DFT results

At the HSE06 level, a neutral Mo-on-Ta antisite (next to 1 Mo, 2 Ta and 5 W) in Ta2W4Mo [Cm] (28-atom cell, from the pure elements) (remark: doubtful: it includes the strain energy of another functional's geometry) shows a formation energy of 0.05 eV.

According to PET-OMAD-S (machine-learned potential), a SrAu2SiSe4(100) slab [I222] (film 13.1 angstroms in thickness) has a surface energy of 0.47 J/m2.